DFT results

ωB97M-V//PBE0-D3(BJ) run on gas-phase reaction ZrCl3(O2CH) → ZrHCl3 + CO2 (remark: not checked against measurements) finished: ΔH(298 K) of reaction = 177.5 kJ mol⁻¹, reaction Gibbs energy, Δ_rG, at T = 298 K and p = 1 bar = 135 kJ mol⁻¹, reaction Gibbs energy, Δ_rG, at T = 500 K and p = 1 bar = 105 kJ mol⁻¹, reaction Gibbs energy, Δ_rG, at T = 700 K and p = 1 bar = 75 kJ mol⁻¹
optB88-vdW//PBE0-D3(BJ) run on gas-phase reaction SiHF3 → SiF3 + H (remark: not checked against measurements) finished: enthalpy change for the reaction at 298 K = 402.7 kJ mol⁻¹
optB88-vdW//PBE0-D3(BJ) run on gas-phase reaction Zr(N(CH3)2)4 → Zr(N(CH3)2)3 + N(CH3)2 (remark: not checked against measurements) finished: enthalpy change for the reaction at 298 K = 355.1 kJ mol⁻¹
CCSD(T)//PBE0-D3(BJ) run on gas-phase reaction ZnH(OSiMe3) → Zn + SiMe3(OH) (remark: not checked against measurements) finished: ΔH(298 K) of reaction = 64.6 kJ mol⁻¹
r2SCAN-D4//ωB97X-D3(BJ) run on gas-phase reaction SiCl(CH3)3 + SiH3OH → Si(CH3)3(OSiH3) + HCl, second reactant: a molecular model of a lone silanol, in its smallest model; surface modeled: silica (remark: not checked against measurements) finished: molar reaction enthalpy Δ_rH at T = 298 K = -11.9 kJ mol⁻¹
rev-vdW-DF2//PBE0-D3(BJ) run on the gas-phase reaction Ru(CH3)Cp(CO)2 → Ru(CH3)(CO)2 + Cp (remark: not checked against measurements) finished: enthalpy change for the reaction at 298 K = 420.2 kJ mol⁻¹
ωB97M-V//ωB97X-D3(BJ) run on gas-phase reaction Si(CH3)2(N(CH3)2)2 + SiH3NHSiH3 → Si(CH3)2(N(CH3)2)(N(SiH3)2) + HN(CH3)2, second reactant: a molecular model of an imide bridge; surface modeled: silicon nitride (remark: not checked against measurements) finished: molar reaction enthalpy Δ_rH at T = 298 K = -21.3 kJ mol⁻¹, ΔG_rxn (100 °C, 1 bar) = -15.5 kJ mol⁻¹, ΔG_rxn (200 °C, 1 bar) = -14.8 kJ mol⁻¹, ΔG_rxn (300 °C, 1 bar) = -14.1 kJ mol⁻¹, ΔG_rxn (400 °C, 1 bar) = -13.6 kJ mol⁻¹
rev-vdW-DF2//PBE0-D3(BJ) run on gas-phase reaction Zn(iPr-amd)(C2H5) → Zn(C2H5) + iPr-amd, iPr-amd: N,N'-diisopropylacetamidinate (remark: not checked against measurements) finished: enthalpy change for the reaction at 298 K = 324.1 kJ mol⁻¹
RPBE//PBE0-D3(BJ) run on gas-phase reaction Al(CH3CH(CH3)O)(C2H5)2 → Al(C2H5)2(CH3) + CH3CHO (remark: not checked against measurements) finished: enthalpy change for the reaction at 298 K = 128.3 kJ mol⁻¹
r2SCAN-D4//PBE0-D3(BJ) run on the gas-phase reaction WOBr4 → WBr4 + O (remark: not checked against measurements) finished: enthalpy change for the reaction at 298 K = 590.3 kJ mol⁻¹
ωB97M-V//PBE0-D3(BJ) run on gas-phase reaction Ti(OMe)4 + H2 → TiH(OMe)3 + MeOH (remark: not checked against measurements) finished: ΔH(298 K) of reaction = 129.2 kJ mol⁻¹, reaction Gibbs energy, Δ_rG, at T = 298 K and p = 1 bar = 117 kJ mol⁻¹, reaction Gibbs energy, Δ_rG, at T = 500 K and p = 1 bar = 107 kJ mol⁻¹, reaction Gibbs energy, Δ_rG, at T = 700 K and p = 1 bar = 97 kJ mol⁻¹
r2SCAN-D4//PBE0-D3(BJ) run on gas-phase reaction SiMe3(OMe) → SiHMe3 + HCHO (remark: not checked against measurements) finished: ΔH(298 K) of reaction = 196.1 kJ mol⁻¹
ωB97M-V//PBE0-D3(BJ) run on gas-phase reaction Si(NEt2)4 → Si(NHEt)(NEt2)3 + C2H4 (remark: not checked against measurements) finished: ΔH(298 K) of reaction = 75.4 kJ mol⁻¹, reaction Gibbs energy, Δ_rG, at T = 298 K and p = 1 bar = 17 kJ mol⁻¹, reaction Gibbs energy, Δ_rG, at T = 500 K and p = 1 bar = -21 kJ mol⁻¹, reaction Gibbs energy, Δ_rG, at T = 700 K and p = 1 bar = -58 kJ mol⁻¹
CCSD(T)//ωB97X-D3(BJ) run on gas-phase protolysis Ni(CH2CHCH2)Cp + N2H4 → Ni(CH2CHCH2)(NH2NH) + CpH (remark: the same calculation in ωB97M-V missed its lab check on transition metals' reaction enthalpies; a large T1 diagnostic) finished: molar reaction enthalpy Δ_rH at T = 298 K = 102.9 kJ mol⁻¹
PBE0-D3(BJ) run on the gas-phase reaction Co(acac)2 → Co(CH3C(O)CHCO)(acac) + CH3, acac: acetylacetonate (remark: not checked against measurements; a ground state's spin is unsure) finished: enthalpy change for the reaction at 298 K = 340.8 kJ mol⁻¹, ΔS_reaction (T = 298 K, P = 1 bar) = 171 J/(mol K)
PBE0-D3(BJ) run on gas-phase reaction VCl4 + H2O → VCl3(OH) + HCl (remark: not checked against measurements) finished: ΔH(298 K) of reaction = 10.4 kJ mol⁻¹, entropy of reaction, ΔS_rxn (T = 298 K, P = 1 bar) = 12 J/(mol K)